First-principles data

compound; symmetry; functional; volume-specific absorption cross-section σ_abs/V of a small sphere in H₂O (400–700 nm) [μm²/μm³]; volume-specific absorption cross-section σ_abs/V of a small sphere in H₂O (700–1350 nm) [μm²/μm³]
Ti₄CuAlC₂; P-6m2; r2SCAN; 13; 6.9
La₃Ir₃Ga₈; Immm; r2SCAN; 13; 4.4
Mg₅In₄; I4/mmm; r2SCAN; 4.5; 1.5
LaYPtAg; F-43m; r2SCAN; 25; 9.2
RhIrSi; F-43m; r2SCAN; 25; 2.5
Zr3PdZn2; P4mm; r2SCAN; 14; 4.4
CaMg₂Au₂Zn₂; R-3m; r2SCAN; 30; 3.4
Mg₂Au₄Sn; C2/m; r2SCAN; 11; 2.4